* O adsorbed on clean Al(111), coverage 21.8 nm⁻², surface unit cell of 0.83 nm²: r2SCAN+rVV10 (remark: a rebuilt layer, which a real surface needn't reach) final-state mean Bader charge of surface aluminum bonded to 1 added O 0.61 e, avg. Al-Al back bond length, surface before modification, intact bonds, surface Al with 1 added O 2.826 Å, mean bond distance from surface Al carrying 1 added O to its back-bonded Al neighbours, intact bonds, after modification 2.865 Å